First-principles data

amorphous Hf0.57Ti0.23La0.2O1.9; r2SCAN+rVV10 (remark: a learned potential made the glass); volumetric mass density: 7.61 g/cc
amorphous Zn–Sn–O (20 at.% Zn, 20 at.% Sn and 60 at.% O), O-site C (CO), ⟨…⟩ over sites; hybrid DFT (HSE06) (remark: this method missed its lab check; a learned potential made the glass); vertical transition level (0 → +1) relative to the valence band maximum: 0.79 eV; E_CBM − ε_vert(0→+1): 1.72 eV; vertical transition level (-2 → -1) relative to the valence band maximum: 1.42 eV; E_CBM − ε_vert(-2→-1): 1.08 eV
amorphous In0.65Sn0.35O1.68; r2SCAN+rVV10 (remark: a learned potential made the glass); harmonic c_V at 500 K: 0.422 kJ/(kg K); harmonic c_V at 600 K: 0.435 kJ/(kg K)
amorphous Al41B37Mg22 oxide; r2SCAN+rVV10 (remark: a learned potential made the glass); amorphous limit of thermal conductivity (Cahill–Pohl) at 300 K: 1.3 W/mK; κ_min (Cahill-Pohl, high-T limit): 1.7 W/mK; longitudinal acoustic (LA) sound velocity v_LA: 7.21 km s⁻¹; S-wave velocity: 3.97 km s⁻¹